Calculated properties

Crystal, Space group, Method, Rigidity modulus [GPa], E [GPa]
hexagonal TiBeSi, P6_3/mmc, DFT-PBE, 104.1, 249